Simulation summary

Formula  Symmetry  Method  Remark  ΔH_mix relative to KNbO₃ (P4mm) and KTaO₃ (P4mm) [meV/atom]
tetragonal K₂TaNbO₆  I4mm  PBEsol  doubtful: the cell and its end members may not have kept one structure  2.022